harmonic transition-state theory on rev-vdW-DF2 gives the reaction CH3CH2OH* + O* → CH3CH2O* + OH* on Mo(110) precovered with 10.7 O per nm² (lateral cell area: 1.12 nm²) (remark: this method missed its lab check on clean surfaces' barriers; the layer has a lower arrangement that the search missed; the layer rearranges into a higher form than its reference, and a lower one may exist) a 200 °C forward rate constant per site at unit coverages, log10(k/s⁻¹) of 6.8, a 300 °C forward rate constant per site at unit coverages, log10(k/s⁻¹) of 7.8, a 400 °C forward rate constant per site at unit coverages, log10(k/s⁻¹) of 8.5 and a log10 of the site-normalized backward rate constant in s⁻¹ at unit coverages, 300 °C of 2.4.
harmonic transition-state theory on r2SCAN+rVV10//rev-vdW-DF2 predicts that CCCHCHCHCO* dissociation into CHCHCHCC* and CO* on Ir(100) (remark: the same calculation in rev-vdW-DF2 missed its lab check on barriers) has a lg(k_fwd/s⁻¹) at 200 °C of 9.6, a lg(k_fwd/s⁻¹) at 300 °C of 10.4, a lg(k_fwd/s⁻¹) at 400 °C of 11.0 and a log10 of the site-normalized backward rate constant in s⁻¹ at unit coverages, 300 °C of -0.4.
harmonic transition-state theory on RPBE//rev-vdW-DF2 predicts that the reaction Co(acac)3* → Co(acac)2* + acac* on Si-terminated CoSi2(111) precovered with 2.0 acac per nm² (1.49 nm² cell, acac: acetylacetonate) (remark: the surface itself rearranges; a lower path may have been missed; DFT didn't follow the whole path; may be too fast, as any rise to the separated fragments isn't counted; the reactant is unbound in this method, so this means little) has a lg(k_fwd/s⁻¹) at 200 °C of -27.5, a lg(k_fwd/s⁻¹) at 300 °C of -21.0 and a lg(k_fwd/s⁻¹) at 400 °C of -16.3.
harmonic transition-state theory on optB88-vdW//rev-vdW-DF2 predicts that the reaction Al(CH3)2* + ZrF4* → Al(CH3)2F* + ZrF3* on Al-terminated D023-ZrAl3(110) (remark: the same calculation in rev-vdW-DF2 missed its lab check on barriers; the saddle has no imaginary mode on a rigid slab) has a 200 °C forward rate constant per site at unit coverages, log10(k/s⁻¹) of 6.4, a 300 °C forward rate constant per site at unit coverages, log10(k/s⁻¹) of 7.5, a 400 °C forward rate constant per site at unit coverages, log10(k/s⁻¹) of 8.3 and a log10 of the site-normalized backward rate constant in s⁻¹ at unit coverages, 300 °C of 11.3.
harmonic transition-state theory on rev-vdW-DF2 predicts that the reaction Ru(CH2CHCHCH2)(PhEt)* → Ru(CH2CHCCH2)(PhEt)* + H* on Ru(10-15) precovered with 1.2 PhEt per nm² (1.69 nm² cell, PhEt: ethylbenzene) (remark: this method missed its lab check on clean surfaces' barriers; an adsorbate's ring lies on the surface, and has nearly left its metal; may be too fast, as any rise to the separated fragments isn't counted) has a lg(k_fwd/s⁻¹) at 200 °C of 7.4, a lg(k_fwd/s⁻¹) at 300 °C of 8.4 and a lg(k_fwd/s⁻¹) at 400 °C of 9.2.
harmonic transition-state theory on RPBE//rev-vdW-DF2 predicts that the reaction Ti(N(CH3)2)Cl* → TiCl* + N(CH3)2* on Si/Ti-terminated Ti5Si3(0001) (remark: the program warned about an electronic state) has a lg(k_fwd/s⁻¹) at 200 °C of 7.0, a lg(k_fwd/s⁻¹) at 300 °C of 7.9, a lg(k_fwd/s⁻¹) at 400 °C of 8.6 and a log10 of the site-normalized backward rate constant in s⁻¹ at unit coverages, 300 °C of 10.1.
harmonic transition-state theory on optB88-vdW//rev-vdW-DF2 predicts that the reaction iPr-amd* → CH3CH(CH3)NCCH3* + CH3CH(CH3)N* on Al/Cu-terminated η2-CuAl(001) (axes b < c < a) (iPr-amd: N,N'-diisopropylacetamidinate) (remark: the same calculation in rev-vdW-DF2 missed its lab check on barriers) has a lg(k_fwd/s⁻¹) at 200 °C of 1.8, a lg(k_fwd/s⁻¹) at 300 °C of 3.6, a lg(k_fwd/s⁻¹) at 400 °C of 5.0 and a log10 of the site-normalized backward rate constant in s⁻¹ at unit coverages, 300 °C of 2.7.
harmonic transition-state theory on optB88-vdW//rev-vdW-DF2 predicts that H atom transfer from adsorbed H2O to the Al-terminated Ni2Al3(10-11) surface, leaving OH* (remark: the same calculation in rev-vdW-DF2 missed its lab check on barriers) has a lg(k_fwd/s⁻¹) at 200 °C of 11.5, a lg(k_fwd/s⁻¹) at 300 °C of 11.6, a lg(k_fwd/s⁻¹) at 400 °C of 11.7, a log10 of the site-normalized backward rate constant in s⁻¹ at unit coverages, 300 °C of -3.0 and a log10 of the reactive sticking coefficient at 300 °C of 0.0.